DFT results

Crystal & Symmetry & Theory & Formation energy from the elements [eV per atom] \\
\hline
FeNi$_2$Cl$_7$ & C2/m, #12 & r²SCAN+rVV10 & -1.13 \\
IrFe$_2$Ca$_2$O$_8$ & C2, #5 & r²SCAN & -1.93 \\